TiRuAl₂ (F4̄3m), under biaxial strain of +0.75% in the (111) plane / LDA / orientationally averaged effective hole mass (harmonic average): 0.604 m_e
Pb₃HgSe₂Te₂ (Amm2) / mBJ (remark: doubtful) / orientationally averaged effective hole mass (harmonic average): 0.186 m_e
AgInZnGeTe4 (I-4) / r²SCAN / orientationally averaged effective hole mass (harmonic average): 0.451 m_e
Cd₅SSeTe₃ (R3m) / r²SCAN / orientationally averaged effective hole mass (harmonic average): 0.231 m_e
Ba₂MgBi₂ (Cmc2₁), under uniaxial strain of -2.4% in the [010] direction / GGA-PBEsol / orientationally averaged effective hole mass (harmonic average): 0.194 m_e / energy relative to the unstrained structure: 2.462 meV atom⁻¹ / uniaxial stress σ (positive in tension): -0.802 GPa
NaBCl₄ (Cmcm) / GGA-PBEsol (remark: doubtful) / orientationally averaged effective hole mass (harmonic average): 2.708 m_e
C₁₈H₁₂N₄ (P1̄), under 1.5 GPa pressure / SCC-DFTB+LJ (tight binding) (remark: doubtful) / orientationally averaged effective hole mass (harmonic average): 1.849 m_e
Sr₃Y₂MoO₉ (P3̄m1), using the Ba₃Y₂MoO₉ cell parameters / revTPSS / orientationally averaged effective hole mass (harmonic average): 1.339 m_e
ScSb₃Se₄TeS (Pm) / rev-vdW-DF2 (remark: doubtful: the gap is so narrow that the bands may be inverted) / orientationally averaged effective hole mass (harmonic average): 0.177 m_e
Cu₂CdSiTe₄ (Ama2), [100]–[010] shear strain: +6.75% / r²SCAN / orientationally averaged effective hole mass (harmonic average): 0.221 m_e / energy relative to the unstrained structure: 6.191 meV atom⁻¹ / shear stress τ: 1.040 GPa
BaLuCuS2Se (Cmcm), on the lattice of BaLaCuS2Se / vdW-DF2 / orientationally averaged effective hole mass (harmonic average): 0.657 m_e
Ca₃Mg₂Cu₂P₄ (P3̄m1) / LDA+SOC (remark: doubtful: the gap is so narrow that the bands may be inverted) / orientationally averaged effective hole mass (harmonic average): 0.210 m_e